HSE06-D3(BJ)//r2SCAN+rVV10 run on a-SiO2 with a free-OH surface coverage of 1.4 groups/nm², etch step (*O)SiF3 + HF(g) → *OH + SiF4(g) (HF breaking the last Si-O back bond; once the site has reacted with 2 HF), surface Si with pre-reaction bonds to F of 1.56, 1.57 and 1.58 Å and to O of 1.59 Å, of which the 1.59 Å one breaks, lateral cell area 1.45 nm² (remark: one patch of a glass that a learned potential made; one site of one small amorphous model; the surface is metastable, as it has a lower form) finished: slab LUMO energy vs. vacuum after reaction, with any gas-phase product removed = -1.63 eV
binary-encounter-Bethe (BEB) theory on G0W0 levels//ωB97X-D3(BJ) run on gaseous SeF4, name: selenium tetrafluoride (remark: not checked against measurements) finished: ionization rate constant K_iz for Maxwellian electrons at T_e = 2 eV = 2.2e-17 m³/s, ionization rate constant K_iz for Maxwellian electrons at T_e = 3 eV = 3.6e-16 m³/s, ionization rate constant K_iz for Maxwellian electrons at T_e = 5 eV = 4.1e-15 m³/s, ionization rate constant K_iz for Maxwellian electrons at T_e = 10 eV = 3.2e-14 m³/s